Computed values

TiCoNi [Imma] / PET-OMat-S (machine-learned potential) (remark: doubtful: the cell and its end members may not have kept one structure) / energy of mixing from TiCo2 and TiNi2 in the Fd-3m structure 1.733 meV/atom